Calculated properties

missing O atom near the interface of amorphous Y₂O₃ with amorphous SiO₂, a-Y₂O₃ side, 0.7 Å from interface 1, local coordination 1 Si + 3 Y, Fermi level at the valence band maximum of a-Y₂O₃, O₂ molecule reference by HISS (remark: one site in one model; not checked against measurements) -> defect formation energy in charge state 0 6.39 eV
theta-aluminium oxide, Mg_Al-Hᵢ complex, charge +1, spin 1/2, on the Al site with 6 O at a mean 1.93 Å, about C1 symmetry, nucleus: Al with 4 O at 1.73 to 1.83 Å, 1.83 Å from the atom with the most spin by HSE06 (remark: HSE06, which gave the structure, may spread the hole too far; the isotropic part lacks core polarization) -> ²⁷Al isotropic hyperfine coupling constant -22.1 MHz, ²⁷Al anisotropic hyperfine constant b (A∥ = a + 2b) 1.29 MHz
amorphous multicomponent oxide with In, Ga and Zn cations in a mole ratio of 5:1:3, O atom (bonded to 2 In and 2 Zn; 3.67 Å from the defect) at an O vacancy (charge 0; the missing O was bonded to 2 In and 2 Zn; nearest metals Zn at 1.5 Å, In at 1.9 Å, In at 2.0 Å, Zn at 2.9 Å and Zn at 3.5 Å) by LAK on r2SCAN geometries (remark: such values missed their lab check; a learned potential made the glass; the structure isn't a minimum in HSE06; the sign means little, as η is near 1) -> ¹⁷O QCC (C_Q) -1.96 MHz
amorphous Ga-Zn oxide (Ga:Zn = 1:5), O atom (bonded to 4 Zn; 2.59 Å from the defect) at interstitial H (charge -1; as H on metal; nearest metals Zn at 1.8 Å, Zn at 1.8 Å, Zn at 2.6 Å, Zn at 2.8 Å and Zn at 2.8 Å) by HSE06 on r2SCAN geometries (remark: such values missed their lab check; a learned potential made the glass; usually not the lowest form at this charge) -> ¹⁷O QCC (C_Q) -1.92 MHz
(001)-oriented polar orthorhombic Hf₀.₅Zr₀.₅O₂ (space group Pca2_1) between short-circuited titanium-terminated TiN(111) electrodes, 8 cation planes thick, ordered alloy, rock-salt TiN strained to fit the film, abrupt single-domain model, polarization counted from cubic fluorite, polarized from bottom to top, with one added H atom in the bottom electrode, one per 79 Å², neutral cell, planes counted from the interface that the polarization points away from by r2SCAN+rVV10 (remark: not checked against measurements; the film became distorted at an interface) -> defect-induced band shift in cation layer 7 with respect to the Fermi level -0.01 eV, defect-induced band shift in cation layer 8 with respect to the Fermi level 0.00 eV
O dangling bond (backed by one Si) with added H near the interface of SiO2 on Si(111), depth in a-SiO₂ = 4.2 Å, relative to interface 1 by r2SCAN (remark: one site in one model; the defect moves or rebonds away from this site; its rebonding leaves an atom further out short of a bond; a lower structure may be missing; the same calculation in HSE06 missed its lab check) -> hydrogen binding energy relative to the interstitial 5.3 Å inside amorphous SiO₂, with the Fermi level at the middle of the Si band gap (positive if bound) 1.90 eV, H binding energy (positive if bound) relative to interstitial H 5.3 Å into amorphous SiO₂, Fermi level at the CBM of Si 2.25 eV
polar o-HfO₂ co-doped on the cation sublattice with Si (6.25%) and Sn (6.25%), fully relaxed, one Hf₂₈Si₂Sn₂O₆₄ SQS, uniform switching through the tetragonal P4_2/nmc structure by r2SCAN+rVV10 (remark: the polar phase is strongly distorted; the tetragonal structure is distorted) -> average relative displacement of anions and cations on polarization reversal 0.367 angstrom, effective charge of an anion over its travel -1.91 e
Bi impurity at the Sigma 3 (111) symmetric tilt boundary about [1-10] in bcc Mo, solute concentration at the boundary of 1 atom/0.69 nm² by r2SCAN (remark: only its sign was checked against measurements) -> Rice-Wang embrittlement energy per solute atom, signed negative for embrittlers and positive for cohesion enhancers, solute not redistributed after cleavage -2.64 eV, change in work of separation per unit area (solute left in its as-cleaved position) -0.61 J m⁻²